First-principles data

NbPtNi2Al4 [R3m] / SevenNet-0 (machine-learned potential) / enthalpy of formation -0.65 eV atom⁻¹
neptunium phosphide [Pm$\bar{3}$m] / PBEsol+SOC / D(E) averaged from about 0.2 eV below to about 0.2 eV above E$_{F}$ 1.977 states/eV per atom / highest spin moment of any atom 3.276 μ_B / maximum absolute local orbital moment 2.284 μ_B; vs experiment: NpP (NaCl type, Fm-3m): ordered moment 2.3 μB (for Np, larger of two moments in 3+3- structure)
Lu3GeS2 [C2/c] / r2SCAN / density 8.714 g/cm^3 / mean distance to the closest neighbouring atom 2.749 angstrom / a 6.762 angstrom / unit cell dimension b 11.69 angstrom / c-axis length 6.767 angstrom / cell angle beta (conventional cell) 109.5 °
CuUBa$_{2}$O$_{6}$ [I4/m] / PBEsol / net magnetic moment μ 0.10 μ_B/atom